{"compound": "InAs/In0.9375Al0.0625As0.5P0.5 heterojunction, strained to InAs (001)", "method": "HSE06 with spin–orbit coupling", "electron barrier from the first layer into the second [eV]": 0.302, "hole barrier from the first layer into the second [eV]": 0.137, "calculated first layer's gap [eV]": 0.300, "calculated second layer's gap [eV]": 0.739}
{"compound": "PbZr0.75Ge0.25O3/Ba0.5Pb0.5Hf0.5Ti0.5O3 heterojunction, strained to Ba0.5Pb0.5Hf0.5Ti0.5O3 (001)", "method": "a dielectric-dependent hybrid with spin–orbit coupling", "remark": "this method failed a lab check: barrier for electrons", "electron barrier from the first layer into the second [eV]": 0.095}
{"compound": "In0.3125Al0.5625Ga0.125N/GaN on GaN(0001)", "method": "HSE06 with spin–orbit coupling", "electron barrier from the first layer into the second [eV]": 0.309, "calculated second layer's gap [eV]": 3.223}
{"compound": "Si0.9375Sn0.0625/Si0.71875Ge0.28125 heterojunction, strained to Si (001)", "method": "HSE06 with spin–orbit coupling", "electron barrier from the first layer into the second [eV]": 0.110, "hole barrier from the first layer into the second [eV]": -0.041, "calculated first layer's gap [eV]": 0.846, "calculated second layer's gap [eV]": 0.915}
{"compound": "GaAs/In0.3125Al0.6875As on GaAs(001)", "method": "HSE06 with spin–orbit coupling", "electron barrier from the first layer into the second [eV]": 0.205, "hole barrier from the first layer into the second [eV]": 0.245, "calculated first layer's gap [eV]": 1.304, "calculated second layer's gap [eV]": 1.754}
{"compound": "In0.9375Al0.0625As/InAs0.375P0.625 heterojunction, strained to GaSb (001)", "method": "HSE06 with spin–orbit coupling", "electron barrier from the first layer into the second [eV]": 0.210, "hole barrier from the first layer into the second [eV]": 0.115, "calculated first layer's gap [eV]": 0.359, "calculated second layer's gap [eV]": 0.684}
{"compound": "Hg0.5Zn0.5Te/InSb heterojunction, strained to MgTe (110)", "method": "HSE06 with spin–orbit coupling", "remark": "this method failed a lab check: barrier for electrons", "electron barrier from the first layer into the second [eV]": 0.051}
{"compound": "GaAs/GaAs0.8125Sb0.1875 heterojunction, strained to Al0.875Ga0.125As (001)", "method": "HSE06 with spin–orbit coupling", "electron barrier from the first layer into the second [eV]": -0.009, "hole barrier from the first layer into the second [eV]": -0.283, "calculated first layer's gap [eV]": 1.274, "calculated second layer's gap [eV]": 0.982}
{"compound": "Al0.0625Ga0.9375N/In0.25Al0.3125Ga0.4375N heterojunction, strained to GaN (0001)", "method": "HSE06 with spin–orbit coupling", "electron barrier from the first layer into the second [eV]": -0.391, "calculated first layer's gap [eV]": 3.346, "calculated second layer's gap [eV]": 2.904}
{"compound": "PbTiO3/SrHf0.75Ge0.25O3 heterojunction, strained to SrTiO3 (001)", "method": "a dielectric-dependent hybrid with spin–orbit coupling", "remark": "this method failed a lab check: barrier for electrons", "electron barrier from the first layer into the second [eV]": 2.676}
{"compound": "β-Ga2O3/β-Al0.75Ga1.25O3 heterojunction, strained to β-Al0.75Ga1.25O3 (010)", "method": "a dielectric-dependent hybrid with spin–orbit coupling", "electron barrier from the first layer into the second [eV]": 0.800, "calculated first layer's gap [eV]": 5.204, "calculated second layer's gap [eV]": 5.973}
{"compound": "GaAs/Si0.0625Ge0.8125Sn0.125 on Ge(110)", "method": "HSE06 with spin–orbit coupling", "remark": "this method failed a lab check: barrier for electrons", "electron barrier from the first layer into the second [eV]": -0.135}